Computed values

We ran r²SCAN on Li4Mg2HgGa (P-4m2) and found that its field gradient Vzz (Hg) is -4.72 ×10²¹ V/m² and its field gradient's asymmetry (Hg) is 0.00.
When NaCoPO4 (sodium cobalt(II) phosphate) (P2_1/c) (at 300 K) is calculated with r2SCAN+U, the four phonon percent of heat carrying phonons scattering is 11 and the tunnelling percent of conductivity is 14.
When Mn2Pt9Cu (P4/mmm) is calculated with r2SCAN with spin–orbit coupling, the orbital moments (spins along c, Mn) is 0.024 μB and the orbital moments (spins along a, Mn) is 0.025 μB.
We ran r2SCAN+U on Ba2Mn(PO4)2 (P2_1/c) (at 300 K) and found that its four phonon percent of heat carrying phonons scattering is 11 and its tunnelling percent of conductivity is 49.
When the W_Te defect in BaW2TeO9 (P2_1) (in the growth that favours it most) is calculated with r2SCAN with HSE06 band edges, the formation energy with Fermi level at valence band top (charge +2) is -2.95 eV, the formation energy with Fermi level at valence band top (charge +1) is 0.46 eV, the formation energy with Fermi level at valence band top (charge 0) is 4.15 eV, the formation energy with Fermi level at valence band top (charge -1) is 8.11 eV and the formation energy with Fermi level at valence band top (charge -2) is 12.17 eV.
When the Mössbauer hyperfine parameters of 193Ir in IrPd4Pt4 (I4/mmm) is calculated with r²SCAN, the quadrupole splitting (Ir) is -0.14 mm/s, the field gradient Vzz (Ir) is -0.93 ×10²¹ V/m² and the field gradient's asymmetry (Ir) is 0.00.
We ran r2SCAN+rVV10 on Tl3Ce2USe6 (C2/m) and found that its mean Bader charge (Tl) is 0.56 e, its mean Bader charge (Ce) is 1.77 e, its mean Bader charge (U) is 1.85 e and its mean Bader charge (Se) is -1.18 e.
We ran r2SCAN with spin–orbit coupling on Ca5MnPb3 (P6_3/mcm) and found that its orbital moments (spins along c, Mn) is 0.026 μB and its orbital moments (spins along a, Mn) is 0.037 μB.
When Mn2Pd6Cu (P4_2/mnm) is calculated with r2SCAN with spin–orbit coupling, the magnetic anisotropy constant is 0.18 MJ/m³ and the magnetic anisotropy energy is 0.075 meV per magnetic atom.
When BaAu2Br8 (I422) is calculated with r2SCAN+rVV10, the field gradient Vzz (Au) is -0.98 ×10²¹ V/m² and the field gradient's asymmetry (Au) is 0.82.
When Sr2CaMg2 (P2_1/m) is calculated with r²SCAN, the states at Fermi level is 0.73 per eV per atom and the unenhanced Sommerfeld coefficient is 8.55 mJ/(mol K²).
We ran r²SCAN on SrMgPt2Ga (I-4m2) and found that its field gradient Vzz (Pt) is -21.2 ×10²¹ V/m² and its field gradient's asymmetry (Pt) is 0.70.
When CaMg2Bi2 (P-3m1) is calculated with HSE06 with spin–orbit coupling, the undoped Seebeck coefficient with scattering by density of states (300 K) is 237 μV/K and the undoped Seebeck coefficient with scattering by density of states (600 K) is 226 μV/K.
When Gd on Bi's site in BiScTe3 (R3m) (in the growth that favours it most) is calculated with r2SCAN+rVV10 with HSE06 band edges, the formation energy with Fermi level in mid gap is 0.28 eV.
When tetragonal BaTiO3(210) on orthorhombic SnS(100) is calculated with r2SCAN+rVV10 with HSE06 band edges, the valence offset (film less substrate) is -2.59 eV and the conduction offset (film less substrate) is -0.44 eV.
When Ti2Co3In (P-3m1) is calculated with r2SCAN with spin–orbit coupling, the orbital moments (spins along c, In) is 0.003 μB and the orbital moments (spins along a, In) is 0.003 μB.